Simulation summary

| Crystal | Symmetry | Method | F_vib including zero-point energy at 50 K [meV/atom] | F_vib including zero-point energy at 100 K [meV/atom] | F_vib including zero-point energy at 200 K [meV/atom] | F_vib including zero-point energy at 298 K [meV/atom] | F_vib including zero-point energy at 600 K [meV/atom] | F_vib including zero-point energy at 1000 K [meV/atom] |
|---|---|---|---|---|---|---|---|---|
| K₃BaCu₇S₆ | C2/m, No. 12 | r2SCAN | 29 | 24 | 3 | -29 | -171 | -419 |
| K3Bi3HfSe8 | R-3m | r²SCAN+rVV10 | 20 | 13 | -14 | -54 | -218 | -496 |
| C54 TiSi2 | Fddd | r2SCAN | 52 | 51 | 43 | 26 | -65 | -244 |
| zinc-blende BeSe | F-43m | r2SCAN | 60 | 59 | 48 | 30 | -63 | -242 |
| Ba₇Bi(BO₃)₆ | R3̄, No. 148 | r2SCAN | 79 | 76 | 63 | 42 | -55 | -236 |
| Ta5B6 | Cmmm | r2SCAN | 75 | 73 | 65 | 51 | -28 | -188 |
| Ba2B2O5 | P-1 | r2SCAN | 87 | 84 | 72 | 52 | -40 | -214 |
| Sr₂As | I4/mmm, No. 139 | r²SCAN+rVV10 | 18 | 10 | -19 | -60 | -230 | -517 |
| Sr3AlAs3 | Cmce | r²SCAN+rVV10 | 27 | 22 | -1 | -35 | -182 | -437 |
| CaPtAs | I4₁md, No. 109 | r2SCAN | 24 | 19 | -5 | -41 | -193 | -455 |
| BiSbTe₃ | P2/m, No. 10 | r²SCAN+rVV10 | 14 | 4 | -30 | -76 | -263 | -570 |
| Rb₂S₂ (dirubidium disulfide) | P6̄2m, No. 189 | r²SCAN+rVV10 | 23 | 16 | -12 | -51 | -215 | -492 |
| BaSrPdO₃ | C2/m, No. 12 | r2SCAN | 44 | 41 | 26 | 2 | -114 | -325 |
| DyAl3 | R-3m | r2SCAN | 39 | 37 | 23 | -1 | -117 | -329 |
| SrAgAs | P-62m | r2SCAN | 19 | 12 | -16 | -56 | -222 | -503 |
| D022 niobium trialuminide | - | r2SCAN | 49 | 48 | 39 | 21 | -75 | -260 |